Compound, Space group, System, Theory, Relaxation volume in a 216-site supercell [Å3], Minimum interatomic distance between the defect atom and Ru [angstrom], Bader charge of the Ni defect atom [e]
hexagonal Ru, "P63/mmc, No. 194", substitutional Ni, r²SCAN, -2.5, 2.63, 0.02